{"compound": "tetragonal BaMg8Al4", "space_group": "I4/mmm, tetragonal", "system": "neutral Mg vacancy (10-fold site), 52 atoms/cell", "method": "HSE06", "DOS within ~0.4 eV of EF [states/eV per atom]": 0.350}
{"compound": "3R-NbSe2", "system": "Bi on the Se site (site 1 of 2), 1 of 32 replaced", "method": "HSE06+D3(BJ)", "remark": "doubtful: the cells may differ in a second way, such as a distortion that only some of them made, so their differences needn't come from the stated change", "DOS within ~0.4 eV of EF [states/eV per atom]": 0.372}
{"compound": "triclinic La6GeP2Te3", "space_group": "P-1, triclinic", "system": "neutral Ge antisite on the P site, 36 atoms/cell", "method": "N12", "DOS within ~0.4 eV of EF [states/eV per atom]": 0.510}
{"compound": "monoclinic Ga2AlNAs2", "space_group": "Cm, monoclinic", "system": "neutral Al vacancy, 36 atoms/cell", "method": "r2SCAN+D4", "DOS within ~0.4 eV of EF [states/eV per atom]": 0.199}
{"compound": "orthorhombic Zr2Zn3Ga3", "space_group": "Pmmm, orthorhombic", "system": "Tl on the Ga site (next to 2 Ga, 6 Zn and 4 Zr), 1 of 12 replaced", "method": "WC", "DOS within ~0.4 eV of EF [states/eV per atom]": 0.264}
{"compound": "trigonal Nb2CSe2", "space_group": "P-3m1, trigonal", "method": "LDA", "DOS within ~0.4 eV of EF [states/eV per atom]": 0.223}
{"compound": "trigonal Ba2Rh", "space_group": "P-3m1, trigonal", "system": "neutral Rh vacancy, 27 atoms/cell", "method": "PBEsol", "DOS within ~0.4 eV of EF [states/eV per atom]": 0.701}
{"compound": "monoclinic Mn3Rh2Se8", "space_group": "C2/m, monoclinic", "system": "Mo on the Mn site (site 1 of 2), 1 of 6 replaced", "method": "PBEsol", "remark": "not the ground state; doubtful", "DOS within ~0.4 eV of EF [states/eV per atom]": 0.543, "spin polarization around the Fermi energy [%]": -3.25, "total magnetic moment per cell [Bohr magnetons]": 14.09, "highest spin moment of any atom [Bohr magnetons]": 3.959}
{"compound": "orthorhombic CaMo2O4", "space_group": "Cmcm, orthorhombic", "method": "PBEsol", "DOS within ~0.4 eV of EF [states/eV per atom]": 0.290}
{"compound": "orthorhombic V4GaC2", "space_group": "Cmcm, orthorhombic", "system": "In on the Ga site, 1 of 6 replaced", "method": "PBEsol", "DOS within ~0.4 eV of EF [states/eV per atom]": 0.652}
{"compound": "tetragonal MgAu6", "space_group": "P4/mmm, tetragonal", "system": "Ag on the Au site (8-fold site), 1 of 24 replaced", "method": "r2SCAN+SOC", "DOS within ~0.4 eV of EF [states/eV per atom]": 0.274}
{"compound": "tetragonal Au16Al7Ge", "space_group": "P4/mmm, tetragonal", "system": "widely separated impurity pair", "method": "OFR2", "DOS within ~0.4 eV of EF [states/eV per atom]": 0.259}
{"compound": "LiPVO4F", "space_group": "P-1", "system": "Mo substituting for V (site 1 of 2), 25% Mo", "method": "PBEsol", "DOS within ~0.4 eV of EF [states/eV per atom]": 0.343, "spin polarization around the Fermi energy [%]": 100, "total magnetic moment per cell [Bohr magnetons]": 9}
{"compound": "TaMo3", "space_group": "P4/mmm", "system": "W substituting for Mo (site 1 of 4), 1 in 24", "method": "PBEsol", "DOS within ~0.4 eV of EF [states/eV per atom]": 0.535}
{"compound": "tetragonal Y4SnBi2", "space_group": "I-42d, tetragonal", "system": "neutral interstitial C atom, 28 atoms/cell", "method": "r2SCAN", "DOS within ~0.4 eV of EF [states/eV per atom]": 0.699}
{"compound": "orthorhombic Co2Si", "space_group": "Pnma, orthorhombic", "method": "LDA", "DOS within ~0.4 eV of EF [states/eV per atom]": 0.989, "highest spin moment of any atom [Bohr magnetons]": 0.002}